{"formula": "Ag₃Ni₂F₇", "sg": "C2/m, monoclinic", "xc": "r2SCAN+U", "volumetric mass density [g/cm³]": 5.75}
{"formula": "Ta₂CCl₂", "sg": "R3̄m, rhombohedral", "case": "spin-paired calculation", "xc": "r2SCAN+rVV10", "volumetric mass density [g/cm³]": 9.40, "cohesive energy [eV per atom]": 6.46, "DOS at EF [per eV per atom]": 0.25}
{"formula": "KLi₂Ag₃S₃", "sg": "P6₃/mcm, hexagonal", "xc": "r2SCAN+rVV10", "volumetric mass density [g/cm³]": 4.16, "energy above the lowest-energy combination of other phases [meV/atom]": 81, "cohesive energy [eV per atom]": 3.30}
{"formula": "NaCuS", "sg": "Pnma, orthorhombic", "xc": "r²SCAN", "volumetric mass density [g/cm³]": 2.95, "energy above the lowest-energy combination of other phases [meV/atom]": 12, "cohesive energy [eV per atom]": 3.44}
{"formula": "UMn₂Ge₂", "sg": "I4/mmm, tetragonal", "xc": "r²SCAN", "volumetric mass density [g/cm³]": 8.97, "energy above the lowest-energy combination of other phases [meV/atom]": -84, "cohesive energy [eV per atom]": 4.34, "DOS at EF [per eV per atom]": 0.67}
{"formula": "LiSn₂As₂", "sg": "R3̄m, rhombohedral", "xc": "r²SCAN", "volumetric mass density [g/cm³]": 5.51, "cohesive energy [eV per atom]": 3.06, "DOS at EF [per eV per atom]": 0.32}
{"formula": "Ti5Be2B4", "sg": "Immm", "xc": "r²SCAN", "volumetric mass density [g/cm³]": 3.92, "energy above the lowest-energy combination of other phases [meV/atom]": 289, "cohesive energy [eV per atom]": 5.50, "DOS at EF [per eV per atom]": 0.29}
{"formula": "Li₂ThP₂", "sg": "P3̄m1, trigonal", "xc": "r2SCAN+rVV10", "volumetric mass density [g/cm³]": 4.97, "energy above the lowest-energy combination of other phases [meV/atom]": -25, "cohesive energy [eV per atom]": 4.55}
{"formula": "LiBO₂", "sg": "P2₁, monoclinic", "xc": "r²SCAN", "volumetric mass density [g/cm³]": 2.21, "energy above the lowest-energy combination of other phases [meV/atom]": 21, "cohesive energy [eV per atom]": 5.90, "observed": "LiBO2 (phase not stated): density = 2.18 g/cm³ (298 K, monoclinic)"}
{"formula": "Sm₃ReC", "sg": "Pmmm, orthorhombic", "xc": "r²SCAN", "volumetric mass density [g/cm³]": 8.62, "DOS at EF [per eV per atom]": 0.63}
{"formula": "Mn₂RhGe", "sg": "F4̄3m, cubic", "xc": "r²SCAN", "volumetric mass density [g/cm³]": 8.48, "energy above the lowest-energy combination of other phases [meV/atom]": 72, "cohesive energy [eV per atom]": 4.29, "DOS at EF [per eV per atom]": 0.41}
{"formula": "NaLi3N4", "sg": "Pmma", "case": "no spin", "xc": "r²SCAN", "volumetric mass density [g/cm³]": 1.93, "cohesive energy [eV per atom]": 3.40, "DOS at EF [per eV per atom]": 0.20}